{"formula": "Br-doped ZnO (P63mc, 1.39% of O sites substituted, 5.9×10²⁰ cm⁻³)", "case": "without spin-orbit coupling, periodic arrangement of neutral dopant atoms, undoped bulk r2SCAN cell dimensions", "xc": "TASK on r2SCAN geometries", "remark": "the same calculation in HSE06 missed its lab check", "calculated E_g(doped) − E_g(undoped), taken between host-like band edges [eV]": -0.019}
{"formula": "hydrogen-free silicon oxycarbide glass with 9 atomic percent carbon (simulated as Si42C10O64)", "case": "reaction Si-O + CH3OH → Si-OCH3 + H-O of one molecule with one Si-O bond, one bond selected for low E_TS, r = 1.67 Å, CN(attacked Si) = 4 O, CN(leaving O) = 2 Si, θ(Si–O–Si) = 133°", "xc": "r2SCAN+rVV10", "remark": "barely checked against measurements; the glass is a bond-switching model; other bonds change too; probably about 0.2 eV too low, to judge by coupled cluster on molecules; includes the molecule's move from another atom, where it may react more easily", "activation energy relative to the molecule's lowest-energy state next to the bond [eV]": 0.53}
{"formula": "hafnium-doped 2H-WSe2 (P63/mmc) at a doping level of 6.7×10²⁰ atoms/cm³ (4.17% W-site substitution)", "case": "bulk layered compound, periodic impurities in the neutral charge state, lattice vectors from r2SCAN+rVV10 before doping, SOC off", "xc": "r2SCAN on r2SCAN+rVV10 geometries", "remark": "the same calculation in HSE06 missed its lab check", "calculated band-gap change ΔE_g for jellium hole doping of the pure host to the same carrier concentration [eV]": 0.013}
{"formula": "reaction N2H4* → 2 NH2* on Ru(0001) precovered with 1.3 chd per nm²", "case": "1.59 nm² cell, chd: 1,3-cyclohexadiene", "xc": "rev-vdW-DF2", "remark": "this method missed its lab check on clean surfaces' barriers; the search may have missed a lower arrangement of the layer", "barrier height from the adsorbed reactant to the transition state [eV]": 0.32, "reverse reaction barrier with respect to separately adsorbed products [eV]": 2.10}
{"formula": "acid attack by aqueous H3O⁺ on the silicon nitride model cluster SiF3-NHSi(OH)3 with hydrolysis of its Si–N bond", "case": "explicit solvation by 3 further H2O, 1 mol dm⁻³ etchant, by an associative mechanism", "xc": "ωB97M-V/C-PCM//B3LYP-D4", "remark": "this method missed its lab check; the change with temperature is unreliable; ωB97M-V's Si-N barriers are far below those from measured etch rates", "common logarithm of the transition-state theory (TST) rate per bond per second in 1 molar etchant at 80 °C": -0.2, "common logarithm of the transition-state theory (TST) rate per bond per second in 1 molar etchant at 160 °C": 0.0}
{"formula": "amorphous In-Zn-O with In:Zn = 1:1", "case": "O atom (bonded to 2 In and 1 Zn; 2.57 Å from the defect) at interstitial H (charge -1; as H on metal; nearest metals Zn at 1.6 Å, In at 1.9 Å, Zn at 2.2 Å, In at 3.2 Å and In at 3.2 Å)", "xc": "LAK on r2SCAN geometries", "remark": "such values missed their lab check; a learned potential made the glass; usually not the lowest form at this charge", "¹⁷O NMR quadrupolar coupling parameter C_Q [MHz]": 4.88}
{"formula": "Al7BN8", "sg": "Cm, no. 8", "case": "Pb atom occupying an Al lattice site (Pb_Al), chemically ordered alloy, 4b site, 4 N neighbors, mean bond length 1.90 Å", "xc": "HSE06", "remark": "spin-orbit coupling matters here, and is left out; the host's gap may be too narrow; this method missed its lab check", "ε(+1/0) − E_v [eV]": 3.19, "E_c − ε(+1/0) [eV]": 1.86, "ε(0/-1) − E_v [eV]": 3.43, "E_c − ε(0/-1) [eV]": 1.61}
{"formula": "substitutional Si on the C site near the Al2O3/4H-SiC(0001) interface", "case": "interface 2: Al2O3 on the (000-1) C-polar face of 4H-SiC, site 5.8 Å into the 4H-SiC, 4 Si neighbours", "xc": "TASK", "remark": "one site in one model; shallow levels aren't counted", "stable charge state at the VBM of 4H-SiC [e]": 1, "stable charge state at the CBM of 4H-SiC [e]": 0.00}
{"formula": "wurtzite GaN", "sg": "P63mc", "case": "B on Ga's site next to interstitial Be, charge +2, Cs symmetry", "xc": "PBEsol at r2SCAN's lattice", "length of the shortest B–N bond at the defect center [Å]": 1.464, "length of the shortest Be–N bond at the defect center [Å]": 1.655}
{"formula": "amorphous In-Ga-Zn oxide (In:Ga:Zn = 2:1:3)", "case": "Zn atom (bonded to 5 O; to 4 O without the defect; 3.76 Å from the defect) at an O vacancy (charge +2; the missing O was bonded to 2 In and 2 Zn; nearest metals Zn at 1.8 Å, In at 2.6 Å, Zn at 2.6 Å, In at 2.7 Å and In at 3.4 Å)", "xc": "LAK on r2SCAN geometries", "remark": "such values missed their lab check; a learned potential made the glass; includes a lasting rearrangement of the glass", "⁶⁷Zn quadrupole coupling constant (C_Q) [MHz]": -13.3}
{"formula": "BuSH adsorbed on bare monoclinic ZrO2(-111)", "case": "undissociated, 0.75 molecules/nm²", "xc": "r2SCAN+rVV10", "remark": "at best metastable, as a reacted form is lower in r2SCAN+rVV10", "shortest S-Zr bond length between adsorbate and surface [Å]": 2.82, "smallest H-acceptor separation among adsorbate-donated S-H···O hydrogen bonds [Å]": 1.91, "largest change in S-H bond length on adsorption [Å]": 0.028}
{"formula": "monoclinic HfO2", "case": "In–Ta complex (In_Hf–Ta_Hf), q = 0", "xc": "r²SCAN", "remark": "such values missed their lab check, which had only other elements", "Hf 4f XPS binding energy shift from the pristine host (initial-state approximation, one atom 4.4 Å away from the defect center) [eV]": -0.05, "Hf 4f XPS binding energy shift from the pristine host (initial-state approximation, one atom 4.5 Å away from the defect center) [eV]": 0.09}
{"formula": "N(SiH3)3/bare AlN(10-10)", "case": "undissociated, 1.08 molecules/nm²", "xc": "RPBE-D3//r2SCAN+rVV10", "remark": "not checked against measurements; at best metastable, as a reacted form is lower in r2SCAN+rVV10", "E_ad (negative values indicate attraction to the surface) [eV]": -1.22}
{"formula": "Sn cluster with 4 atoms on Ir(111)", "case": "energetically preferred flat adsorption geometry", "xc": "r2SCAN+rVV10", "minimum Sn-Sn interatomic distance in the cluster [Å]": 3.18, "d_min(Ir_surf) [Å]": 2.64, "cluster net charge from Bader analysis [e]": 2.27, "sum of the Hirshfeld spin moments of the cluster atoms [μ_B]": 0.0, "cluster–substrate binding energy excluding the relaxation of the detached cluster (positive = bound) [eV]": 14.95}
{"formula": "hydroxylated α-Al2O3 (0001) with a bridging OH density of 15.3 nm⁻²", "case": "reaction O-Si(SiCl3)Cl2* + H2O → O-Si(SiCl3)Cl(OH)* + HCl (co-reactant's ligand exchange; following O-H* + Si2Cl6 → O-Si(SiCl3)Cl2* + HCl; the grafted Si is bonded to one O and two OH of the surface; SiCl3 = trichlorosilyl), 1.37 nm² surface cell", "xc": "r2SCAN+rVV10", "top of the slab's occupied states referenced to vacuum before the step [eV]": -7.02, "E_LUMO of the slab vs. vacuum (before the step) [eV]": -2.03, "slab HOMO energy vs. vacuum after reaction (any gas-phase product removed) [eV]": -6.54, "slab LUMO energy relative to vacuum after the reaction step (any gaseous product removed) [eV]": -1.68}
{"formula": "zincblende GaP", "sg": "F-43m, no. 216", "case": "W atom occupying a Ga lattice site (W_Ga), charge +1, spin 1, about Td symmetry, nucleus: P with 4 Ga at 2.35 to 2.37 Å, 5.94 Å from the atom with the most spin, mean of 12 alike", "xc": "HSE06", "spin-up minus spin-down electron count in the atom's Voronoi cell [electrons]": 0.004, "p contribution to the site's PAW-sphere spin magnetisation [electrons]": 0.002}
{"formula": "ferroelectric LiTaO3", "case": "Br atom occupying an O lattice site (Br_O)", "xc": "DD-RSH-CAM", "remark": "a further charge may be stable; this method missed its lab check", "maximum stable charge state [e]": 5, "minimum stable charge state [e]": 0.00}
{"formula": "alpha-cristobalite SiO2 (101) surface carrying 4.9 × 10¹⁴ single silanols/cm²", "case": "band of the C-O stretch of CO bonded to Ru (the lower in wavenumber of 2 such; one mode per cell) at the reacting site after the step Ru(chd)(CO)3 → Ru(chd)(CO)2* + CO (chd = 1,3-cyclohexadiene), 1.6 nm² supercell", "xc": "rev-vdW-DF2", "remark": "the product may have lower forms", "average bond length for the stretching mode [Å]": 1.173}
{"formula": "gas-phase dissociative ionization e⁻ + W(CO)5(SMe2) → W(CO)5 + Me2S⁺ + 2 e⁻", "xc": "r2SCAN-D4//ωB97X-D3(BJ)", "remark": "not checked against measurements", "thermodynamic energy threshold E_thr at 0 K [eV]": 10.01}
{"formula": "bare Mo(110)", "case": "band of the in-plane vibration of H bonded to three Mo (the lower in wavenumber of 2 such; one mode per cell) at the reacting site after the step C5H5* → C5H4* + H* (earlier: Cp is adsorbed alone), 1.1 nm² cell", "xc": "rev-vdW-DF2", "remark": "such values missed their lab check in r2SCAN+rVV10; the product may have lower forms", "harm. freq. [cm^-1]": 768}
{"formula": "3C-SiC", "sg": "F-43m", "case": "Ga on Si's site, 3C polytype, charge 0, spin 1/2, about C3v symmetry, nucleus: C with 3 Si at 1.85 to 1.87 Å and 1 Ga at 1.98 Å, 3.29 Å from the atom with the most spin, mean of 3 alike", "xc": "PBEsol on HSE06 geometries", "¹³C isotropic hyperfine parameter a_iso [MHz]": 1.62, "axial component b of the carbon-13 hyperfine tensor (A∥ = a + 2b) [MHz]": 4.13, "spin-up minus spin-down electron count in the atom's Voronoi cell [electrons]": 0.038}
{"formula": "amorphous In-Ga-Zn-O (In:Ga:Zn = 2:3:1)", "case": "O atom (bonded to 1 In and 2 Ga at 1.85 to 2.19 Å), pristine structure from quench run 3", "xc": "LAK on r2SCAN geometries", "remark": "such values missed their lab check; a learned potential made the glass", "¹⁷O NMR quadrupolar coupling parameter C_Q [MHz]": 5.37}
{"formula": "isolated GaN(0001) slab of 7 cation planes built from the P6_3mc wurtzite phase", "case": "2×2 cell of 35 Å², terminated by 3 OH⁻ (positive face) and 3 H⁺ (negative face), with 1 Ga replaced by Sc in the surface cation layer at the positive face", "xc": "r2SCAN+rVV10", "remark": "not checked against measurements", "average bond-vector distortion on doping, cation layer 7 counted from the P⁺ face [Å]": 0.00}
{"formula": "amorphous In-Ga-Zn-O (In:Ga:Zn = 3:2:1)", "case": "Ga atom (bonded to 4 O; 2.57 Å from the defect) at interstitial H (charge -1; as a hydroxyl; nearest metals Ga at 2.6 Å, Ga at 2.6 Å, In at 2.6 Å, Ga at 2.6 Å and In at 2.7 Å)", "xc": "LAK on r2SCAN geometries", "remark": "such values missed their lab check; a learned potential made the glass; it may ionize in a larger cell; metals trap two of the electrons, and in HSE06 such forms are almost never as stable as charge +1", "C_Q(⁷¹Ga) [MHz]": 14.2}